Na_Ni in NiAl [Pm-3m] was studied in r2SCAN (remark: not checked against measurements), where its solution energy of Na relative to bulk Na and bulk Ni equals 3.39 eV. W on Ir's site in IrO2 [P42/mnm] (rich limits set by the pure elements or spontaneous vacancies, ignoring other compounds) was studied in RPBE on r2SCAN geometries (remark: not checked against measurements), where its solution energy of W under Ir-rich conditions, relative to bulk W equals -3.35 eV and its solution energy of W under O-rich conditions, relative to bulk W equals -5.18 eV.